DFT (PBE) gives AlB2N2P (P3m1) (remark: doubtful: it includes the strain energy of another functional's geometry) an enthalpy of formation of -0.63 eV per atom.

optB88-vdW predicts that ordered In$_{0.5}$Ga$_{0.5}$Se (P-6m2) has an enthalpy of formation of -0.55 eV per atom.

DFT (PBE) gives ordered Sn$_{2.5}$Ge$_{1.5}$C (I-4m2) an enthalpy of formation of 0.54 eV per atom.

rev-vdW-DF2 predicts that NbWMo$_2$S$_8$ (Pmm2) has an enthalpy of formation of -1.06 eV per atom.